Computed values

| crystal | space group | case | theory | remark | result |
|---|---|---|---|---|---|
| Gd-substituted wurtzite Al0.75Sc0.25N (16.7% cation-site substitution) | - | stress-free, one Al28Sc12Gd8N48 SQS, homogeneous ferroelectric reversal along the path through the layered-hexagonal nonpolar reference | DFT (PBEsol) | the same calculation in r2SCAN+rVV10 missed its lab check; real films switch at far lower fields | intrinsic coercive field from the path's steepest slope (forward) 12.3 MV/cm; intrinsic coercive field from the path's steepest slope (backward) 13.9 MV/cm |
| reaction Ti(N(CH3)2)2* → Ti(CH3NCH2)(N(CH3)2)* + H* on Si-terminated C49-TiSi2(021) (axes a < c < b) | - | - | r2SCAN+rVV10//rev-vdW-DF2 | the same calculation in rev-vdW-DF2 missed its lab check; the barrier may be too low, as DFT didn't follow the whole path | activation barrier from the adsorbed reactant 0.88 eV |
| the product complex of the gas-phase silylation Nb((CH3)3CN)(N(CH3)2)3 + Si2H6 → Nb((CH3)3CN)(N(CH3)2)2(SiH3) + SiH3N(CH3)2 | - | singlet | ωB97X-D3(BJ) | - | Si-N distance (bond that the reaction forms) 1.79 Å; Si-N Mayer bond order (bond that the reaction forms) 0.86 |
| F at an interstitial site in amorphous In-Ga-Zn oxide (In:Ga:Zn = 2:1:2 at. ratio) | - | fluoride site at q = -1, bond lengths F–Zn 2.06 and 2.09 Å, F–In 2.37 Å, EF at the CBM, relative to ½F2 | HSE06 hybrid DFT | a learned potential made the glass; not checked against measurements; one site in one model | formation energy (charge -1) -2.84 eV |
| first transition state in the aqueous cleavage of the Ge-Ge bond of Ge(OH)3-GeH3 (a cluster model of germanium) by HF | - | 3 further explicit waters, etchant at 1 mol/L, associative path; at this point: Ge-F forms and H transfer | ωB97M-V/SMD//B3LYP-D4 | - | Ge-Ge Wiberg bond order (bond to the leaving group) 0.91; intrinsic atomic orbital charge on the central Ge 1.35 e; intrinsic atomic orbital charge on the leaving Ge 0.29 e; Ge-F Wiberg bond order (forming bond) 0.17 |
| 4H-SiC | #186 | hydrogen interstitial paired with a carbon self-interstitial, 4H, q = 0, Cs symmetry | RPBE at r2SCAN's lattice | - | bond length C-H (at the defect) 1.107 Å |
| gas-phase abstraction Ni(acac)2 + CH3 → Ni(CH3C(O)CHC(CH2)O)(acac) + CH4 | - | acac: acetylacetonate | r2SCAN-D4//ωB97X-D3(BJ) | the same calculation in ωB97M-V missed its lab check on transition metals' reaction enthalpies; a ground state's spin is unsure | reaction enthalpy at 298 K -50.5 kJ/mol |
| LuSi | Cmcm | Lu vacancy | r2SCAN + dilute-defect thermodynamics | not checked against measurements | effective formation energy at low temperature (stoichiometric crystal) 2.11 eV |
| amorphous Al2SiO5 | - | reaction Si-O + H2O → Si-OH + H-O of one molecule with one Si-O bond, at one 1.57 Å bond picked for a low transition state, with the attacked Si bonded to 4 O, and the leaving O to 1 Si and 1 Al at an angle of 147° to the bond | transition-state theory on r2SCAN+rVV10 | not checked against measurements; a learned potential made the glass; other bonds change too; may be several orders of magnitude too high; the search is unsure in glasses with a metal; includes the molecule's move from another atom, where it may react more easily; the attacked bond doesn't fully break; no tunnelling or back reaction | log10 of the rate constant in s⁻¹ (once the molecule is beside the bond, 25 °C) 1.8 |
| amorphous SiO2 with a surface OH density of 4.1 nm⁻² | - | gain peak (mostly the O-H stretch of weakly hydrogen-bonded OH bonded to Si) in the infrared difference spectrum (after less before, reacting groups only, field normal to the surface, 20 cm-1 line width) of the step O-H* + Si2Cl6 → O-Si(SiCl3)Cl2* + HCl (SiCl3 = trichlorosilyl), cell area 1.5 nm² | r2SCAN+rVV10 | not checked against measurements; one small patch, and a learned potential made the glass; the product may have lower forms | infrared intensity gained (per cell, as that of one line of the same height) 25 km/mol |
| *MoO(HCl)(NH2) → *MoO(NH2) + *HCl on β-Mo2N(001) (Mo/N-terminated) | - | - | optB88-vdW//rev-vdW-DF2 | this method puts whole depositions too far uphill | reaction energy (each species adsorbed separately) -0.82 eV |
| bare Ru(0001) | - | Cl atom (bonded to W, and to 2 Ru of the surface; one of 2 alike) of intact adsorbed WCl5, coverage 0.99 per nm² | r2SCAN on r2SCAN+rVV10 geometries | at best metastable, as a reacted form is lower | Bader charge of Cl (ground state) -0.50 e; Bader charge of Cl (with the core hole, counting its charge) -0.04 e; adsorbate's gain of Bader electrons with the core hole (which overstates the charge transfer) 0.68 |
| ZnTe (zinc telluride) | #216 | (111) ISF | r2SCAN meta-GGA | - | fault energy 22.8 mJ/m²; fault energy before relaxation 23.5 mJ/m² |
| bare amorphous InGaZnO4 | - | Ru atom (bonded to 10 C, and to In of the surface) of intact adsorbed RuCp2, coverage 0.86 per nm² | PBEsol ΔSCF on r2SCAN+rVV10 geometries | not checked against measurements; one small patch, and a learned potential made the glass; a bond of the surface opens; less sure for a transition metal in a compound | core-level Ru 3d5/2 binding-energy shift (relative to Ru bonded to 10 C in gaseous RuCp2) 1.52 eV |
| diamond cubic Si | #227 | oxygen interstitial paired with the fluorine interstitial, charge +1, C1 but nearly Cs symmetry, atom: the defect's O, with 2 Si as neighbours | r2SCAN meta-GGA | - | single-atom (Einstein) wavenumber (stiffest axis, with all other atoms held) 941 cm-1; single-atom (Einstein) wavenumber (middle axis, with all other atoms held) 415 cm-1; single-atom (Einstein) wavenumber (softest axis, with all other atoms held) 205 cm-1 |
| TlCuSe2 (thallium copper selenide) | #122 | r2SCAN-optimized geometry | PBEsol + Boltzmann transport with a constant mean free path | not checked against measurements; its Fermi surface is small, so slight doping could change this greatly; it has a gap, or nearly one, in some functional, so may be no metal | transverse orbital magnetoresistance Δρ/ρ (averaged over three axes, with field times mean free path at 100 T nm) 6.9 %; transverse orbital magnetoresistance Δρ/ρ (averaged over three axes, with field times mean free path at 1000 T nm) 240 %; longitudinal orbital magnetoresistance Δρ/ρ (averaged over three axes, with field times mean free path at 100 T nm) 2.7 %; longitudinal orbital magnetoresistance Δρ/ρ (averaged over three axes, with field times mean free path at 1000 T nm) 22 % |